Al8Fe4Ti [I4/mmm]; r2SCAN; unscreened plasma energy of free electrons 3.57 eV; least unscreened plasma energy over polarisations 2.74 eV; lowest plasmon 18.36 eV; sunlight absorbed by an opaque piece 45 %; daylight through a 10 nm film 29 %; width of hyperbolic range 0.00 eV
Ag5Pt5Sr2 [Pmmm]; r2SCAN; unscreened plasma energy of free electrons 4.30 eV; least unscreened plasma energy over polarisations 3.90 eV; plasmonic quality −ε1/ε2 at 633 nm 0.15; sunlight absorbed by an opaque piece 42 %; daylight through a 10 nm film 24 %; width of hyperbolic range 0.00 eV
AlAgMg6Ba2 [R-3m]; r2SCAN; unscreened plasma energy of free electrons 2.77 eV; least unscreened plasma energy over polarisations 2.10 eV; lowest plasmon 9.25 eV; plasmonic quality −ε1/ε2 at 633 nm 0.42; sunlight absorbed by an opaque piece 36 %; daylight through a 10 nm film 24 %
Ca2Ag7Al3 [P2/m]; r2SCAN; unscreened plasma energy of free electrons 5.60 eV; least unscreened plasma energy over polarisations 4.40 eV; lowest plasmon 8.80 eV; plasmonic quality −ε1/ε2 at 633 nm 1.3; sunlight absorbed by an opaque piece 27 %; daylight through a 10 nm film 44 %
Ca3Sn2N2 [I4/mmm]; r2SCAN; unscreened plasma energy of free electrons 4.14 eV; least unscreened plasma energy over polarisations 1.75 eV; lowest plasmon 12.96 eV; sunlight absorbed by an opaque piece 49 %; daylight through a 10 nm film 57 %; width of hyperbolic range 0.91 eV
Pd5LaCaSi2 [P4/mmm]; r2SCAN; unscreened plasma energy of free electrons 3.99 eV; least unscreened plasma energy over polarisations 3.46 eV; lowest plasmon 12.48 eV; plasmonic quality −ε1/ε2 at 633 nm 0.19; sunlight absorbed by an opaque piece 42 %; daylight through a 10 nm film 25 %
Ca2Pt4CuGe3 [P-4m2]; r2SCAN; unscreened plasma energy of free electrons 4.42 eV; least unscreened plasma energy over polarisations 3.39 eV; lowest plasmon 14.39 eV; plasmonic quality −ε1/ε2 at 633 nm 0.55; sunlight absorbed by an opaque piece 39 %; daylight through a 10 nm film 35 %
Ga3Zn2Ca [P6/mmm]; r2SCAN; unscreened plasma energy of free electrons 7.55 eV; lowest plasmon 12.94 eV; plasmonic quality −ε1/ε2 at 633 nm 0.28; sunlight absorbed by an opaque piece 26 %; daylight through a 10 nm film 17 %; width of hyperbolic range 0.00 eV
Y5Ga2Si2 [Cmce]; r2SCAN; unscreened plasma energy of free electrons 2.19 eV; least unscreened plasma energy over polarisations 1.91 eV; lowest plasmon 14.00 eV; sunlight absorbed by an opaque piece 49 %; daylight through a 10 nm film 32 %; width of hyperbolic range 0.00 eV
RuCoCr2 [Pmmm]; r2SCAN; unscreened plasma energy of free electrons 4.79 eV; least unscreened plasma energy over polarisations 4.31 eV; lowest plasmon 10.04 eV; sunlight absorbed by an opaque piece 39 %; daylight through a 10 nm film 13 %; width of hyperbolic range 0.00 eV
Sr3Cu6Ga5 [Immm]; r2SCAN; unscreened plasma energy of free electrons 4.31 eV; least unscreened plasma energy over polarisations 3.80 eV; lowest plasmon 12.15 eV; plasmonic quality −ε1/ε2 at 633 nm 0.58; sunlight absorbed by an opaque piece 34 %; daylight through a 10 nm film 34 %
Al3Ge [Pm-3m]; r2SCAN; unscreened plasma energy of free electrons 12.52 eV; lowest plasmon 16.53 eV; plasmonic quality −ε1/ε2 at 633 nm 2.9; sunlight absorbed by an opaque piece 9 %; daylight through a 10 nm film 7 %; mean interband ε2 from 800 to 2500 nm 58